DFT results

[DD-r2SCAN] 4H-SiC, B-for-Si substitution next to a Mg-for-Si substitution (B_{Si}–Mg_{Si}), kk configuration on Si sites, total magnetic moment 3 μ_B for q = 0 and 2 μ_B for q = -1, metastable configuration for q = -1 (remark: the spin is unsure; such values missed their lab check): emission linewidth at 0 K for hole capture by the -1 charge state = 0.34 eV
[r2SCAN] diamond (C), substitutional Mg atom next to a C vacancy (Mg_{C}–Vac_{C}), overall spin moment 3 μB when the defect charge is -1, 2 μB when it is -2 (remark: the spin is unsure; such values missed their lab check): emission linewidth at 0 K for electron capture by the -1 charge state = 0.20 eV
[DD-r2SCAN] wurtzite AlN, Mo-for-Al substitution (Mo_{Al}), overall spin moment 2 μB when the defect charge is +1, 1 μB when it is 0 (remark: the spin is unsure; a lower electronic state was found; such values missed their lab check): emission linewidth at 0 K for electron capture by the +1 charge state = 0.50 eV, emission linewidth at 0 K for hole capture by the 0 charge state = 0.50 eV
[HISS] bixbyite In2O3 (Ia-3), N-for-O substitution next to an O vacancy defect (N_{O}–Vac_{O}), spin-polarized, total moment 0 μB at charge state +3 and 1 μB at charge state +2, not the lowest-energy structure but a metastable one at charge state +2 (remark: one charge is never the lowest (negative U); the pair isn't bound at some charges; the host also self-traps holes; such values missed their lab check): emission linewidth at 0 K for hole capture by the +2 charge state = 0.42 eV
[DD-r2SCAN] α-quartz SiO2, Mg-for-Si substitution next to a P-for-Si substitution (Mg_{Si}–P_{Si}), overall spin moment 1 μB when the defect charge is +2, 0 μB when it is +1 (remark: it has rearranged away from the named sites; such values missed their lab check): emission linewidth at 0 K for electron capture by the +2 charge state = 0.67 eV
[HSE06] monoclinic ZrO2, Se-for-O substitution (Se_{O}), at the O site with 3 Zr neighbors (average distance 2.09 Å), spin moment 1 μB in the +3 charge state and 0 μB in the +2 charge state (remark: it has rearranged away from the named sites; one charge is never the lowest (negative U); such values missed their lab check): emission linewidth at 0 K for electron capture by the +3 charge state = 0.53 eV
[HISS] bixbyite Y2O3, Zn-for-Y substitution (Zn_{Y}), at the Y site with 6 O neighbors (average distance 2.28 Å), spin moment 1 μB in the -2 charge state and 0 μB in the -3 charge state (remark: it has rearranged away from the named sites; one charge is never the lowest (negative U); the host also self-traps holes; such values missed their lab check): emission linewidth at 0 K for hole capture by the -3 charge state = 0.53 eV
[DD-r2SCAN] monoclinic HfO2, W-for-Hf substitution next to an O vacancy defect (W_{Hf}–Vac_{O}), O site with 3 Hf at avg. 2.08 Å, spin moment 2 μB for charge +2 and 1 μB for charge +1, metastable state at charges +2 and +1 (remark: the host also self-traps holes; such values missed their lab check): emission linewidth at 0 K for hole capture by the +1 charge state = 0.46 eV